First-principles data

rock-salt indium phosphide(1 1 0) slab, 9.7 Å thick film
functional: rev-vdW-DF2
remark: doubtful: it includes the strain energy of another functional's geometry
γ_surf: 0.81 J m⁻²
experiment: InP (F-43m): surface energy = 0.86 J/m² (single crystal, (110) face, indentation bend fracture)

PtPdMg2(0 1 0) slab (#12), 4.5 Å thick film
functional: r2SCAN
remark: doubtful: it includes the strain energy of another functional's geometry
γ_surf: 1.28 J m⁻²

tungsten mononitride(10-10) slab (#186), 5.1 Å thick film
functional: LDA
γ_surf: 1.72 J m⁻²

RePtS2Te2(1 1 0) slab (#44), 10.2 Å thick film
functional: PET-MAD-S 1.6 (machine-learned potential)
γ_surf: 0.47 J m⁻²